| Compound | Symmetry | Case | Method | Remark | Work function Φ [eV] | experimental value |
|---|---|---|---|---|---|---|
| WGeSi | - | (001) film, about 12 Å thick ({110} on the underlying tetragonal axes), with Pt for the outermost Ge | PBEsol | - | 5.11 | - |
| W3Ge2Si4 | - | (100) film, about 12 Å thick ({112} on the underlying tetragonal axes), with V for the outermost Si | LDA | - | 4.06 | - |
| ordered Sn0.5Ge0.5Bi2Te4 | Cm, no. 8 | 2D sheet, 2 ML | PBE+D3(BJ) | doubtful | 5.11 | - |
| ThCr2Si2-type Ru2BaAs2 (101) | - | film 7.8 angstroms in thickness | PBEsol | - | 4.22 | - |
| AgCuAl2 | - | (110) film, about 8 Å thick, with Ni for the outermost Ag | PBEsol | - | 3.82 | - |
| niobium monophosphide (110) | I4_1md, no. 109 | film 8.3 angstroms in thickness | PBE | - | 3.94 | - |
| Al2NiCo (110) | Pmm2, no. 25 | film 8.7 angstroms in thickness | PBEsol | - | 4.62 | - |
| aluminium antimonide (100) | Cmcm, no. 63 | film 10.9 angstroms in thickness | PBEsol | - | 4.50 | AlSb (zincblende, F-43m): work function = 4.86 eV |
| CoTiSi (001) | Pnma, no. 62 | film 13.8 angstroms in thickness | PBE | - | 3.74 | - |
| NbCrC2 (11-20) | P-6m2, no. 187 | film 8.7 angstroms in thickness | r2SCAN | doubtful | 3.77 | - |
| elemental mercury | - | film, in (001) orientation,, thickness ~8 Å, In replacing the outermost Hg atoms | WC | - | 3.64 | - |
| Sn2Ni3Sb2 (001) | C2/m, no. 12 | film 10.2 angstroms in thickness | LDA | - | 4.59 | - |